{"formula": "K3MgCd2F9", "sg": "P-3m1", "xc": "PBEsol", "remark": "doubtful", "harmonic mean of the directional hole effective masses [m₀]": 1.981}
{"formula": "SrZrO₂", "sg": "R3m", "xc": "LDA", "remark": "doubtful: the gap is so narrow that the bands may be inverted", "harmonic mean of the directional hole effective masses [m₀]": 0.687}
{"formula": "hexagonal GaS", "case": "2D slab, thickness of 2 layers", "xc": "PBE+D3(BJ)", "harmonic mean of the directional hole effective masses [m₀]": 3.379}
{"formula": "Ge₃N₄", "sg": "I-43d", "xc": "revTPSS", "remark": "doubtful", "harmonic mean of the directional hole effective masses [m₀]": 1.450}